S at the asymmetric 82° grain boundary (-1 3 -2)/(-1 0 1) in C54 TiSi2, lowest arrangement found, 4.97 solute atoms per nm², with a the shortest axis and c the longest by r²SCAN (remark: the solute changed the boundary's structure; a lower structure may exist) -> shortest S-Si contact 2.21 Å, mean volume of the Voronoi polyhedra centred on solute sulfur atoms 16.8 Å3
S substituting for Si at the (112)[1-10] symmetric tilt grain boundary in C11b MoSi2, 1.22 solute atoms per nm² by r²SCAN -> shortest S-Si contact 2.12 Å, shortest S-Mo contact 2.46 Å, Bader charge of the S solute -1.28 e, change in grain boundary normal expansion with respect to the clean boundary -0.01 Å